Computed values

| Crystal | Space group | Case | Method | Remark | Surface formation energy [J/m^2] | experiment |
|---|---|---|---|---|---|---|
| β-GaInO<sub>3</sub> (001) | - | 5.9 Å film | PBE | doubtful: it includes the strain energy of another functional's geometry | 1.04 | - |
| intermetallic PdNi (11-20) | R-3m, #166 | 5.3 Å film | LDA | - | 2.55 | - |
| β-Si3N4 | P63/m | (0001) surface, 7.3 Å film | optB88-vdW | doubtful: it includes the strain energy of another functional's geometry | 2.99 | Si3N4 (phase not stated): mean surface energy = 1.8 J/m² (powder, clean, not oxidised) |
| AsCoP (100) | P2<sub>1</sub>, #4 | 5.2 Å film | PBEsol | doubtful: it includes the strain energy of another functional's geometry | 1.13 | - |